{"formula": "TaSiC2", "case": "(11-20) film, about 10 Å thick (on the ordered crystal's own axes), with Zr for the outermost Ta", "xc": "r²SCAN+SOC", "electron work function [eV]": 2.92}
{"formula": "Mo4Se3Te5", "case": "ultrathin sheet", "xc": "r2SCAN", "remark": "doubtful", "ionization potential [eV]": 5.24}